compound  symmetry  method  remark  energy of mixing from Ti2N2O and Ti2N2S in the Cmc21 structure [meV/atom]
monoclinic Ti$_{4}$N$_{4}$SO  No. 8  SevenNet-0 (machine-learned potential)  doubtful: the cell and its end members may not have kept one structure  3.762